DFT results

formula	symmetry	case	theory	result	expt.
brannerite CdV2O6	-	(010) face, 3.5-Å-thick slab	vdW-DF-C09	electron affinity 5.2 eV	-
Au-Ag-Sn compound Au2AgSn	P-6m2	(11-20) face, 4.2-Å-thick slab	DFT (LDA)	work function 4.7 eV	-
β-GaSe	P63/mmc	-	PBEsol+D3(BJ)	formation energy -0.6 eV per atom	GaSe (phase not stated): formation enthalpy = -38.5 kcal/mol (298 K)
Al2Ga2As3Sb	Pmm2	-	DFT-r2SCAN	energy of mixing from Al4As3Sb and Ga4As3Sb in the Pmm2 structure 3.523 meV/atom	-
MgAl2H8 (magnesium aluminum hydride)	P-3m1	2D sheet, 1-layer slab	HSEsol	calculated smallest direct gap 6.046 eV	-
Ge	Ia-3	(110) surface, 4.9 Å film, hydrogen-capped	PW91	electron affinity 3.6 eV	-
Ta-W compound TaW	Cmmm	(100) face, 6.4-Å-thick slab	DFT-PBE	work function 4.0 eV	-
ordered Ba0.75Sr0.25SiN2	Cm	-	PET-MAD-S 1.6 (machine-learned potential)	formation energy -1.4 eV per atom	-
Fe2CoNi	P4/mmm	-	EAM (force field)	bulk modulus 140 GPa	-
Ge3C	P2/m	P_C, dopant: P, 25%	DFT-r2SCAN	lattice constant a 6.044 Å; lattice constant b 3.739 Å; lattice constant c 6.616 Å; mean distance from the doped site to its nearest neighbour 1.837 Å; change in volume per atom 6.545 %	-
TiSnS4 (titanium tin sulfide)	Imma	(110) face, 7.6-Å-thick slab	PET-OMat-S (machine-learned potential)	surface energy 0.3 J/m²	-
NbMoSSe3	P3m1	-	rev-vdW-DF2	lattice constant a 3.345 Å; lattice constant c 12.70 Å	-